Simulation summary

Cd2SeS (space group Ima2) / SevenNet-0 (machine-learned potential) / cell volume per atom: 28.1 Å3/atom